Computed values

formula  symmetry  method  result
Na2SiN2  Ibam  HSE06  theoretical smallest direct gap 3.91 eV; theoretical band-gap energy (incl. SOC) 3.58 eV
hexagonal lanthanum tin arsenide La₁₀Sn₃As₃  #189  r2SCAN  heat of formation -1.0 eV atom⁻¹
Y6GaS5  C2/m  r2SCAN  intraband plasma frequency 4.28 eV; root-mean-square Fermi velocity 6.95 ×10⁵ m/s; ρ0λ product 19.1 ×10⁻¹⁶ Ω m²; lowest free-carrier plasma energy 4.16 eV; ħω_p (max) 4.45 eV; figure of merit ρλ along the optimal transport axis 18.3 ×10⁻¹⁶ Ω m²
tetragonal Sc-Nb-Al compound ScNbAl₂  #123  r2SCAN  shear modulus G 58.8 GPa; E 150 GPa; Poisson's coefficient ν 0.28; density 4.50 g/cm³; bulk modulus under hydrostatic loading 113 GPa; universal anisotropy factor AU 2.1
rhombohedral Hf₂CAs  #160  r2SCAN  heat of formation -1.0 eV atom⁻¹
hexagonal Sc₂GeTe  #194  r2SCAN  principal EFG component Vzz at the Sc site -0.20 ×10²¹ V/m²; (Vxx − Vyy)/Vzz at the Sc site 0.00; magnitude of CQ(Sc) 1.06 MHz; frequency of the uppermost Sc NQR line 0.227 MHz; principal EFG component Vzz at the Ge site 1.28 ×10²¹ V/m²; (Vxx − Vyy)/Vzz at the Ge site 0.00
CsLi2CeBr6  R-3  r²SCAN+U  n(Cs 5p) per atom summed over filled states 6.0; normalized first moment of the occupied Cs 5p projected density of states about the VBM -8.01 eV; n(Ce 5d) per atom summed over filled states 1.6; n(Ce 4f) per atom summed over filled states 1.2; normalized first moment of the occupied Ce 4f projected density of states about the VBM -0.18 eV; n(Br 4p) per atom summed over filled states 5.5
monoclinic Ti-Ta-Ru compound TiTa₆Ru₂  #12  r2SCAN  magnitude of CQ(Ru) 66.8 MHz; frequency of the uppermost Ru NQR line 19.9 MHz
monoclinic C₇H₆CuIN₄  #5  r²SCAN+rVV10  average volume of copper atoms by Bader partitioning 15.6 Å³; average volume of carbon atoms by Bader partitioning 9.8 Å³; average volume of nitrogen atoms by Bader partitioning 13.2 Å³; average volume of hydrogen atoms by Bader partitioning 6.1 Å³; average volume of iodine atoms by Bader partitioning 49.7 Å³
MgInMoF6  P-31c  r²SCAN+U  bulk modulus divided by modulus of rigidity 3.02; vl 3.80 km/s; shear wave velocity 1.82 km/s; average elastic wave velocity vm 2.05 km/s; θ_Debye 237 K; minimum lattice thermal conductivity κ_min 0.63 W m⁻¹ K⁻¹
orthorhombic gadolinium iridium germanide GdIrGe₂  #71  r2SCAN  n(Ge 4s) per atom summed over filled states 1.4; barycentre of the filled part of the Ge 4s band referenced to the Fermi energy -8.97 eV; n(Ge 4p) per atom summed over filled states 2.7; barycentre of the filled part of the Ge 4p band referenced to the Fermi energy -3.39 eV
La4Rh2Ga  Cc  r2SCAN  mean atoms-in-molecules (AIM) charge on La 1.16 e; mean atoms-in-molecules (AIM) charge on Rh -1.71 e; mean atoms-in-molecules (AIM) charge on Ga -1.22 e
Li3In2  R-3m  r2SCAN  ε′(633 nm) 5.9; imaginary permittivity ε″ at 633 nm 17
YScPt4Ga2  P-6m2  r2SCAN  ε″ (interband, 3 eV) 12; ε″ (interband, 5 eV) 9.3
NbNi6Sb  Pmm2  r2SCAN  ε″ (interband, 3 eV) 18; ε″ (interband, 5 eV) 9.1
monoclinic thallium strontium neptunium sulfide Tl₂SrNpS₄  #10  r²SCAN+rVV10  ΔE_hull 34 meV/atom; E_coh per atom 4.47 eV atom⁻¹; density 6.49 g/cm³; formation energy with SOC -1.438 eV atom⁻¹